Simulation summary

HISS gives a Ge dangling bond with two Ge and one Si back-bond near the SiO<sub>2</sub>/Si<sub>0.25</sub>Ge<sub>0.75</sub>(001) interface, the Si<sub>0.25</sub>Ge<sub>0.75</sub> relaxed (0.5 Å into the Si0.25Ge0.75 from interface 2, total charge 0, reaction: Ge• + HF → Ge-F + H) (remark: one path at one site in one model; not checked against measurements) an energy of the initial state relative to the neutral dangling bond alone and HF in the gas of -0.18 eV, an energy of the final state relative to the neutral dangling bond alone and HF in the gas of 1.26 eV and a reaction energy from separated reactants to separated products of 1.22 eV.